First-principles data

When CoSiGe [P4/mbm] (1 + 1 superlattice) is calculated with DFT (PBEsol), the E_f is -0.32 eV atom⁻¹.
We ran PET-OMat-S (machine-learned potential) on ScCo₂AlGa [No. 65] (1 + 1 superlattice) and found that its E_f is -0.30 eV atom⁻¹.
We ran SOGGA on FeNiZn₄Cd₂ [No. 123] (remark: doubtful: it includes the strain energy of another functional's geometry) and found that its E_f is 0.06 eV atom⁻¹.
When Pd₂AgZn [No. 123] is calculated with HSE06 hybrid DFT, the E_f is -0.49 eV atom⁻¹.
We ran PET-OMat-S (machine-learned potential) on VCoSi₂ [No. 129] and found that its E_f is -0.45 eV atom⁻¹.
We ran r2SCAN meta-GGA on ZnSnAsP [No. 24] (1 + 1 superlattice) and found that its E_f is -0.26 eV atom⁻¹.
When CdZn₅Se₃S₃ [No. 146] (2 + 2 superlattice) is calculated with DFT-LDA (remark: doubtful: it includes the strain energy of another functional's geometry), the E_f is -0.68 eV atom⁻¹.
When LiCo2Si [Fm-3m] is calculated with SevenNet-0 (machine-learned potential), the E_f is -0.41 eV atom⁻¹.